First-principles data

With r2SCAN+rVV10, we obtain for AuInSe2 (space group I-42m) an rms vibrational amplitude of gold along a single axis at T = 0 K of 0.042 angstrom, an rms vibrational amplitude of indium along a single axis at T = 0 K of 0.046 angstrom and an rms vibrational amplitude of selenium along a single axis at T = 0 K of 0.047 angstrom.
With r2SCAN+rVV10, we obtain for CuZn2AlTe4 (space group I-42m, tetragonal) an rms vibrational amplitude of copper along a single axis at T = 0 K of 0.052 angstrom, an rms vibrational amplitude of zinc along a single axis at T = 0 K of 0.049 angstrom, an rms vibrational amplitude of aluminum along a single axis at T = 0 K of 0.054 angstrom and an rms vibrational amplitude of tellurium along a single axis at T = 0 K of 0.039 angstrom.
With r2SCAN + SOC, we obtain for p-type conduction in Ba5ZrN4F2 (space group Amm2, orthorhombic) (remark: The undoped crystal's own electrons and holes change the coefficient by 10 μV/K or more up to 10¹⁸ per cm³ at 900 K, and the second set's often at heavier doping and lower temperature too. Those values hang on the gap, and on giving electrons and holes the same relaxation time. r2SCAN usually makes a gap too narrow. HSE06 gives these bands a gap of 1.81 eV) a maximum PF/τ at 300 K with a Seebeck coefficient of at least 100 μV/K in magnitude of 8.5 ×10¹⁰ W/(m K² s).
Calculations on Tl2CaO2 (space group R-3m, rhombohedral) with r2SCAN+rVV10 yield an rms displacement of Tl along c at 298 K of 0.108 angstrom, an rms displacement of Tl perpendicular to c at 298 K of 0.110 angstrom, an rms displacement of Ca along c at 298 K of 0.096 angstrom, an rms displacement of Ca perpendicular to c at 298 K of 0.081 angstrom, an rms displacement of O along c at 298 K of 0.106 angstrom and an rms displacement of O perpendicular to c at 298 K of 0.094 angstrom.
Calculations on MnCO3 (manganese carbonate) (space group P2/c, monoclinic) (for T = 600 K) with r2SCAN+U yield a lattice component of thermal conductivity (κl) of 2.2 W m-1 K-1, a lattice thermal conductivity without isotope scattering of 2.2 W m-1 K-1, a κ_lat (grain size 100 nm) of 2.0 W m-1 K-1, a lattice thermal diffusivity of 0.68 mm²/s, a CV of 3.21 MJ/(m³ K) and a specific-heat-weighted anharmonic phonon linewidth in percent of frequency of 7.4.
Calculations on ZrGeTeSe3 (space group Cmc21, orthorhombic) with r2SCAN+rVV10 yield a F_vib(50 K) of 27 meV/atom, a F_vib(100 K) of 22 meV/atom, a F_vib(200 K) of 0.0 meV/atom, a F_vib(298 K) of -33 meV/atom, a F_vib(600 K) of -177 meV/atom and a F_vib(1000 K) of -428 meV/atom.
With r2SCAN, we obtain for Ca4N2S (space group Cmcm, orthorhombic) an rms vibrational amplitude of calcium along a single axis at T = 0 K of 0.049 angstrom, an rms vibrational amplitude of nitrogen along a single axis at T = 0 K of 0.063 angstrom and an rms vibrational amplitude of sulfur along a single axis at T = 0 K of 0.054 angstrom.
Calculations on K2ZnGe2O6 (space group C2221) with r2SCAN (remark: without LO-TO splitting) yield a maximum zone-center phonon frequency (no LO-TO splitting) of 860 cm^-1.
Calculations on Bi2W2O9 (space group Pbcn) with r2SCAN yield a strongest infrared line wavenumber of 713 cm^-1, a maximum IR mode intensity of 3178 km/mol, a combined IR intensity of all vibrational modes of 21133 km/mol and a highest polar longitudinal optical phonon frequency of 1011 cm^-1.
With r2SCAN+U, we obtain for SrFeSbO5 (space group C2/c, monoclinic) (remark: without LO-TO splitting) a maximum zone-center phonon frequency (no LO-TO splitting) of 814 cm^-1.
With r2SCAN+rVV10, we obtain for GeSb2Te4 (GST124) (space group R3m, rhombohedral) (for T = 300 K) a median group velocity of heat-carrying phonons along the direction of lowest thermal conductivity of 0.96 km/s and a median heat-carrier lifetime in the least thermally conductive direction of 37 ps.
With r2SCAN, we obtain for Ba3Zr2O7 (space group I4/mmm, tetragonal) a clamped-ion dielectric permittivity ε(∞) of 4.27, a phonon contribution to the static permittivity of 33.8, a real part of the refractive index of 2.07, a birefringence of 0.015, a normal-incidence reflectance below the band gap of 0.121 and an αe of 24.0 Å³ per formula unit.
Calculations on NiV2S4 (space group C2/m, monoclinic) with r2SCAN yield a cell volume per atom of 16.1 Å^3/atom.
With HSE06 + SOC, we obtain for p-type conduction in AgCu3In4Te8 (space group P1, triclinic) a Seebeck coefficient α for a doping density of 1e+18/cm³ at 300 K of 438 μV/K, a Seebeck coefficient α for a doping density of 1e+19/cm³ at 300 K of 245 μV/K, a Seebeck coefficient α for a doping density of 1e+20/cm³ at 300 K of 87 μV/K and a Seebeck coefficient α for a doping density of 1e+21/cm³ at 300 K of 22 μV/K.
Calculations on Na2Ba2UO2S4 (space group P-1) with r2SCAN yield a specific heat at constant volume at 298 K of 0.346 kJ/(kg K).
With r2SCAN, we obtain for La6Pd13Zn4 (space group Im-3m, cubic) an unscreened plasma energy ħω_pl of 2.7 eV, a r.m.s. band velocity at the Fermi level of 0.38 ×10⁶ m/s, an electron–phonon coupling-weighted log-average phonon energy ħω_log of 10 meV, an α²F(ω)/ω-weighted RMS phonon energy of 12 meV, an EPC constant λ × second moment of the phonon energy ⟨ω²⟩ of 35 meV² and a λ-weighted median phonon energy of 10 meV.